Simulation summary

When the reaction CH3O* → HCHO* + H* on Ir(111) is calculated with harmonic transition-state theory on RPBE//rev-vdW-DF2, the log10 of the rate constant of the forward reaction in s⁻¹ at 200 °C is 11.2, the log10 of the rate constant of the forward reaction in s⁻¹ at 300 °C is 11.4, the log10 of the rate constant of the forward reaction in s⁻¹ at 400 °C is 11.6 and the log10(k_rev/s⁻¹) at 300 °C, per site at unit coverages is 9.0. When L10 CuAu (r²SCAN geometry) is calculated with PBEsol (remark: the lattice has imaginary phonons at 295 K in one or more functionals), the product of bulk resistivity and electron mean free path for current along a, with constant mean free path is 7.72 ×10⁻¹⁶ Ω m², the ρ₀λ product along c (constant mean free path approximation) is 8.80 ×10⁻¹⁶ Ω m² and the resistivity times electron mean free path (same λ for all states, from the directional mean of the conductivity) is 8.05 ×10⁻¹⁶ Ω m². When a C atom (in C4H8O; bonded to 2 H and 2 C; C-C 1.52 Å) of reacted butanal (inserted into a surface Si-O bond) on am-SiO2 with a surface OH concentration of 4.1 per nm² (surface concentration Γ = 0.69 nm⁻²) is calculated with r2SCAN on r2SCAN+rVV10 geometries (remark: one small patch, and a learned potential made the glass; the surface is metastable, as it has a lower form; other products may be lower), the C Bader charge (ground state) is 0.07 e, the Bader atomic charge q(C) in the core-hole final state, hole charge counted is -1.06 e and the adsorbate Bader electron gain in the core-hole state (overstates charge transfer) is 0.11. When H adatom on the Mo(110) surface with an initial C areal density of 11.6 nm⁻² (A = 1.12 nm²) is calculated with RPBE//rev-vdW-DF2 (remark: the same calculation in rev-vdW-DF2 missed its lab check on clean surfaces; the surface itself rearranges; the layer has a lower arrangement that the search missed; the search may have missed a lower arrangement of the layer; may include a further rebuilding of the surface), the ΔEf (vs. H2(g)) is -0.49 eV and the ΔE_ads relative to the clean surface (positive = weaker adsorption) is 0.09 eV. When wurtzite-type AlN with yttrium on 16.7% of the cation sites, segregated to every second (0001) plane (fully relaxed Al40Y8N48 supercell, single-domain) is calculated with r2SCAN+rVV10 (remark: this method missed its lab check), the piezoelectric coefficient d33 is 7.9 pm/V, the piezoelectric coefficient d31 is -3.4 pm/V, the piezoelectric coefficient d15 is -4.7 pm/V and the clamped-film piezoelectric coefficient d33,f along c is 5.25 pm/V. We ran PBEsol on HSE06 geometries on the vacancy–fluorine complex (V(Ga)–F(O)) in monoclinic gallia (charge +1, spin 3/2, on the Ga site with 4 O at a mean 1.84 Å and the O site with 3 Ga at a mean 1.91 Å, about Cs symmetry, nucleus: O with 3 Ga at 1.85 to 1.96 Å, 2.53 Å from the atom with the most spin, mean of 2 alike) (remark: the ground state is unsure) and found that its isotropic ¹⁷O hyperfine constant A_iso is -6.68 MHz, its ¹⁷O axial hyperfine parameter b with A∥ = a + 2b is -8.85 MHz, its quadrupolar coupling constant χ of oxygen-17 is 2.98 MHz and its Voronoi atomic spin population ρ is 0.162 electrons. When wurtzite-structure AlN containing 4.17 at.% indium and 4.17 at.% lutetium relative to total cations (unstressed, disorder represented by a single Al44In2Lu2N48 quasirandom cell) is calculated with LDA, the piezoelectrically stiffened longitudinal sound velocity along the c axis is 9.66 km/s. When the surface reaction CH3CH2CH2CH3_ads → CH3CH2CH2CH2_ads + H_ads on tetragonal MoSi2(110) terminated by both Mo and Si atoms is calculated with r2SCAN+rVV10//rev-vdW-DF2 (remark: the same calculation in rev-vdW-DF2 missed its lab check), the forward activation barrier from the adsorbed reactant is 1.12 eV and the transition-state energy referenced to the vapor-phase reactant is 0.50 eV. We ran r2SCAN+rVV10 on an O atom (in CO; bonded to C, and to 3 Ta of the surface) of the adsorbed product of the step Ru(dmbd)(CO)3 → Ru(dmbd)(CO)2* + CO* (dmbd = 2,3-dimethylbutadiene) on bare Ta(110) surface (surface concentration Γ = 0.81 nm⁻²) (remark: the product may have lower forms) and found that its bond length d(O-C) is 1.36 angstrom, its shortest adsorbate–surface O–Ta distance is 2.26 angstrom, its max. O-Ta bond length (adsorbate-substrate) is 2.32 angstrom and its vertical offset Δz from the highest non-H atom of the pre-adsorption surface is 1.5 angstrom. We ran r2SCAN ΔSCF on the mean line of the regular O atoms 3 to 5.5 Å from the metal in the amorphous HfO2 in a stack of TiN(001)/amorphous HfO2/TiN(001) with an excess of 5.2 O atoms nm⁻² (remark: one small model of the interface; the stack has a lower, rebuilt form; the oxide's binding energies are probably too high) and found that its Fermi-level-referenced O 1s binding energy (calibrated with one measured line) is 530.04 eV. We ran r²SCAN on a freestanding 1.69-nm-thick (111)-oriented thin film of PtAl [P213] (24-atomic-layer film with inequivalent surfaces, Pt termination on top, cleaved 0.87 Å above the next Al plane, at 300 K, current parallel to [10-1], atomic-sphere projection) and found that its proportion of the total ballistic conductance G_bal in atomic plane 19 from the top (a plane of platinum) is 9.3 %, its proportion of the total ballistic conductance G_bal in atomic plane 20 from the top (a plane of aluminum) is 0.6 %, its proportion of the total ballistic conductance G_bal in atomic plane 21 from the top (a plane of platinum) is 2.5 %, its proportion of the total ballistic conductance G_bal in atomic plane 22 from the top (a plane of aluminum) is 1.9 %, its proportion of the total ballistic conductance G_bal in atomic plane 23 from the top (a plane of platinum) is 11.3 % and its proportion of the total ballistic conductance G_bal in atomic plane 24 from the top (a plane of aluminum) is 1.2 %. We ran ωB97M-V//ωB97X-D3(BJ) on gaseous SiMe3(NEtMe) (name: (ethylmethylamino)trimethylsilane) and found that its ΔE for cation relaxation from the neutral equilibrium structure is -0.46 eV. We ran r2SCAN+rVV10 on r2SCAN geometries on cleavage fracture on (11-20) planes in gallium(III) nitride (GaN) [P63mc] (hexagonal wurtzite, split between atomic layers originally 1.59 Å apart, Ga and N in both surface layers) (remark: not checked against measurements) and found that its relaxed work of separation W_sep in the 1×1 surface cell (both surfaces combined) is 4.33 J/m², its rigid W_sep (both faces together, unrelaxed) is 5.24 J/m² and its σ_max of the rigid traction–separation curve (estimated at the r²SCAN peak position) is 39.7 GPa. We ran rev-vdW-DF2 on HI on Rh(111) (remark: this method missed its lab check on binding energies; some starts fell apart, so it may be short-lived) and found that its harmonic-oscillator adsorption free energy at 10 Pa, 200 °C is 0.27 eV, its harmonic-oscillator adsorption free energy at 10 Pa, 300 °C is 0.48 eV and its harmonic-oscillator adsorption free energy at 10 Pa, 400 °C is 0.69 eV. When Cu(100)-supported Ru4 cluster (most stable 3D or vertical isomer) is calculated with r2SCAN+rVV10 (remark: its magnetic state differs between methods), the r_min(Ru-Ru) within the cluster is 2.26 angstrom, the shortest distance to a surface Cu atom is 2.48 angstrom, the sum of the Bader charges of the cluster atoms is -0.17 e, the cluster-projected net spin moment, Hirshfeld scheme is 6.1 Bohr magnetons and the adhesion energy of the cluster to the support, without cluster relaxation energy (positive = attractive) is 9.08 eV. We ran r²SCAN on an O atom (bonded to 2 In, 1 Ga and 1 Zn; 3.38 Å from the defect) at an O vacancy holding one H (charge +1; as H on metal; the missing O was bonded to 1 Ga and 2 Zn; nearest metals Ga at 1.6 Å, Zn at 2.0 Å, Zn at 2.1 Å, Zn at 3.4 Å and Ga at 3.6 Å) in InGaZnO4 (amorphous, low density, 5.24 g/cm³) (remark: not checked against measurements; a learned potential made the glass; without the cell's charged background, about 0.2 eV higher per unit of positive charge; with the core hole its sign may differ) and found that its initial-state ΔBE(O 1s) vs. the O mean in the defect-free film is 0.42 eV and its initial-state ΔBE(O 1s) vs. the same atom without the defect is 0.22 eV. We ran scalar-relativistic ωB97M-V on an isolated system of one neutral krypton atom and one neutral xenon atom (lowest-lying state found, measured from the free-atom dissociation limit) (remark: the same calculation in r2SCAN missed its lab check on noble gases' repulsion below 80 eV) and found that its interaction potential at an internuclear distance of 0.7 Å is 983.9 eV, its interaction potential at an internuclear distance of 0.8 Å is 603.2 eV, its interaction potential at an internuclear distance of 0.9 Å is 386.2 eV, its interaction potential at an internuclear distance of 1 Å is 259.5 eV, its interaction potential at an internuclear distance of 1.1 Å is 180.7 eV and its interaction potential at an internuclear distance of 1.2 Å is 128.7 eV. We ran transition-state theory on r2SCAN-D4//PBE0-D3(BJ) on the gas-phase reaction PdCp(allyl) + NH3 → PdCp(NH2) + propene (remark: not checked against measurements; the saddle lies below the separated products; a ground state's spin is unsure; the barrier from the reactants' complex may be much higher) and found that its log10 of the reaction frequency per molecule (s⁻¹) in 100 Pa of co-reactant at 200 °C is -7.3, its log10 of the reaction frequency per molecule (s⁻¹) in 100 Pa of co-reactant at 300 °C is -4.8 and its log10 of the reaction frequency per molecule (s⁻¹) in 100 Pa of co-reactant at 400 °C is -3.7. When an O atom (bonded to 1 Ga and 3 Zn; 3.24 Å from the defect) at an O vacancy (charge 0; the missing O was bonded to 1 Ga and 3 Zn; nearest metals Zn at 1.4 Å, Zn at 1.6 Å, Zn at 2.0 Å, Ga at 2.5 Å and Zn at 2.9 Å) in amorphous In-Ga-Zn-O (In:Ga:Zn = 1:3:6) is calculated with LAK on r2SCAN geometries (remark: such values missed their lab check; a learned potential made the glass), the ¹⁷O quadrupole coupling C_Q (eQV_zz/h) is -4.73 MHz. We ran RPBE//rev-vdW-DF2 on the reaction Ni(tmeda)Cl2* → Ni(CH3N(CH2)CH2CH2N(CH3)CH3)Cl2* + H* on Al/Ni-terminated NiAl(110) precovered with 12.2 Al per nm² (1.64 nm² cell, tmeda: tetramethylethylenediamine) (remark: an adsorbed state may be short-lived; it may split as it lands; only an estimate, as no saddle converged; may be bound too weakly, as this method favours another spin) and found that its forward activation barrier from the adsorbed reactant is 1.38 eV. When a free-standing (011) film of 8 cation layers cut from monoclinic (P21/c) HfO2 (with 1 NH3 taken up on each face per 37 Å² cell) is calculated with r2SCAN+rVV10 (remark: not checked against measurements), the average bond length of surface NH2 bridging 2 metal atoms is 2.28 angstrom, the ⟨q_Bader⟩ of μ_2-NH2 at the surface is -0.59 e, the ⟨M–O⟩ bond length of 3-coordinated surface O atoms is 2.10 angstrom, the Bader partial charge averaged over surface oxygen atoms bridging 3 cations is -1.31 e, the ⟨M–OH⟩ bond length for surface OH on 1 metal center is 1.95 angstrom and the ⟨q_Bader⟩ of μ_1-OH at the surface is -0.66 e. We ran a collision-limit estimate on r2SCAN-D4//PBE0-D3(BJ) on the gas-phase reaction Y(NHMe)3 → Y(NHMe)2 + NHMe (remark: not checked against measurements) and found that its common logarithm of an upper bound on the high-pressure-limit rate constant in s⁻¹ at 200 °C is -19.3, its common logarithm of an upper bound on the high-pressure-limit rate constant in s⁻¹ at 300 °C is -12.6 and its common logarithm of an upper bound on the high-pressure-limit rate constant in s⁻¹ at 400 °C is -7.9. When gaseous Ge(SiH3)3 (name: tris(silyl)germanium) is calculated with binary-encounter-Bethe (BEB) theory on Hartree-Fock orbitals with an ωB97M-V threshold (remark: not checked against measurements), the total electron-impact ionization cross section at the peak is 17.1 Å² and the electron energy at the peak of the ionisation cross section is 57 eV. When hydrogen interstitial defect in amorphous In-Ga-Zn oxide of metal composition In:Ga:Zn = 3:1:1 (simulation cell of 168 atoms, sample ID 3, Fermi level at the conduction band bottom, energies vs. ½H2) is calculated with HISS (remark: a learned potential made the glass; not checked against measurements; includes a lasting rearrangement of the glass), the formation energy of a hydroxyl with two nearby trapped electrons at the most stable site in charge state -1 is -0.01 eV.